Relaxed structures from a DFT study of the gas-phase oxidative addition Co(CH2CHCH2)(CO)2 + CH3CH2I → Co(CH2CHCH2)(C2H5)I(CO)2

They can include metastable forms and fragments. Learned potentials proposed many of the starting structures.

A free molecule (7 C, 1 Co, 10 H, 1 I and 2 O atoms, singlet), relaxed in ωB97X-D3(BJ):
21
pbc="F F F"
Co -0.315 -0.651 -0.476
C 1.528 0.002 0.111
H 1.649 -0.474 1.095
H 2.267 -0.479 -0.544
C 1.795 1.503 0.171
H 1.118 2.044 0.851
H 1.709 1.983 -0.818
H 2.821 1.694 0.529
C -1.15 -1.106 1.431
H -2.113 -1.565 1.201
H -0.529 -1.658 2.14
C -0.921 0.261 1.253
H -0.108 0.721 1.814
C -1.445 0.952 0.13
H -1.076 1.962 -0.068
H -2.472 0.772 -0.199
C 0.304 0.024 -2.002
O 0.729 0.461 -2.96
C -1.803 -1.479 -1.245
O -2.689 -1.985 -1.738
I 0.7 -2.983 -0.678

A free molecule (7 C, 1 Co, 10 H, 1 I and 2 O atoms, singlet), relaxed in ωB97X-D3(BJ):
21
pbc="F F F"
Co -0.566 -0.262 -0.331
C 1.257 0.313 0.314
H 1.214 1.411 0.387
H 1.349 -0.083 1.338
C 2.475 -0.1 -0.507
H 2.451 0.3 -1.532
H 2.585 -1.193 -0.584
H 3.398 0.281 -0.037
C -1.482 -0.637 1.502
H -2.427 -1.084 1.19
H -0.94 -1.158 2.297
C -1.229 0.736 1.327
H -0.436 1.19 1.927
C -1.668 1.429 0.184
H -1.263 2.43 0.009
H -2.633 1.212 -0.275
C -0.147 0.483 -1.918
O 0.11 0.985 -2.902
C 0.072 -1.948 -0.367
O 0.47 -3.01 -0.352
I -2.59 -1.295 -1.668
